Calculations on the (100) surface of PbSbO2Br [I4mm] (7.9 Å film) with DFT (PBE) yield an EA of 3.6 eV.
With DFT (PBE), we obtain for the (10$\bar{1}$1) face of ilmenite-type LiNbO$_3$ (4.3 Å thin film) an EA of 3.9 eV. Experiment gives LiNbO3 (R3c) an electron affinity of 1.5 eV.
Calculations on the (001) face of scheelite-type ZrSiO$_4$ (5.3 Å thin film) with DFT (PBE) yield an EA of 3.3 eV.
Calculations on a nanosheet of rhombohedral PbSiCS [R3m, no. 160] (thickness 1 layer) with DFT (r2SCAN) (remark: doubtful) yield an EA of 3.7 eV.